| crystal | system | functional | remark | result |
|---|---|---|---|---|
| the reaction cod* + O* → cyclo[CCH2CH2CHCHCH2CH2CH]* + OH* on Ir(100) | cod: 1,5-cyclooctadiene | harmonic transition-state theory on RPBE//rev-vdW-DF2 | - | log10 of the forward rate constant in s⁻¹ (200 °C, per site at unit coverages) 4.9; log10 of the forward rate constant in s⁻¹ (300 °C, per site at unit coverages) 6.3; log10 of the forward rate constant in s⁻¹ (400 °C, per site at unit coverages) 7.2; log10 of the backward rate constant in s⁻¹ (300 °C, per site at unit coverages) 5.0 |
| reaction Rh(hfac)(CO)2* → Rh(CO)2* + hfac* on Rh(211) precovered with 5.6 Al per nm² | 1.78 nm² cell, hfac: hexafluoroacetylacetonate | harmonic transition-state theory on optB88-vdW//rev-vdW-DF2 | the same calculation in rev-vdW-DF2 missed its lab check on clean surfaces' barriers; it may split as it lands; may be too fast, as any rise to the separated fragments isn't counted; DFT didn't follow the whole path | log10 of the forward rate constant in s⁻¹ (200 °C) -8.1; log10 of the forward rate constant in s⁻¹ (300 °C) -4.4; log10 of the forward rate constant in s⁻¹ (400 °C) -1.7 |